r²SCAN predicts that a neutral Sb vacancy defect (site 1 of 5) in monoclinic Ga7As2Sb5 (Cm) (42-atom supercell) (remark: doubtful: a label or description may not fit the structure that was computed) has a mean outward displacement of first-shell atoms from the defect site of -0.816 angstrom.
r²SCAN gives a neutral Ti-on-Nb antisite defect in trigonal NbTi5C3N3 (P3m1) (48-atom supercell) a mean outward displacement of first-shell atoms from the defect site of -0.035 angstrom and a maximum displacement of a host atom from its unrelaxed position of 0.038 angstrom.
r²SCAN predicts that a neutral Pt-on-Al antisite defect in hexagonal Al3Pt2La (P6/mmm) (36-atom supercell) has a mean outward displacement of first-shell atoms from the defect site of 0.025 angstrom and a maximum displacement of a host atom from its unrelaxed position of 0.170 angstrom.
r²SCAN gives a neutral vanadium-on-Hf antisite defect (site 2 of 2) in orthorhombic VTiHf2O8 (Pmmm) (36-atom supercell) a mean outward displacement of first-shell atoms from the defect site of -0.089 angstrom and a maximum displacement of a host atom from its unrelaxed position of 0.102 angstrom.
r²SCAN gives a neutral Ge vacancy defect in tetragonal PdCoCaGe2 (I-4m2) (25-atom supercell) a mean outward displacement of first-shell atoms from the defect site of -0.395 angstrom and a maximum displacement of a host atom from its unrelaxed position of 2.175 angstrom.
r²SCAN predicts that a neutral Pt-on-Ca antisite in CaPt4Al6 (P-6m2) (66-atom cell) has a mean outward displacement of first-shell atoms from the defect site of -0.193 angstrom and a maximum displacement of a host atom from its unrelaxed position of 0.382 angstrom.
r²SCAN gives a neutral Ti-on-Ru antisite in Ti2RuPt5 (Pbam) (32-atom cell) a mean outward displacement of first-shell atoms from the defect site of 0.025 angstrom and a maximum displacement of a host atom from its unrelaxed position of 0.167 angstrom.
r²SCAN predicts that a neutral C-on-Ge antisite defect (site 2 of 3) in orthorhombic Ge3Si6C (Imm2) (50-atom supercell) has a mean outward displacement of first-shell atoms from the defect site of -0.371 angstrom and a maximum displacement of a host atom from its unrelaxed position of 0.373 angstrom.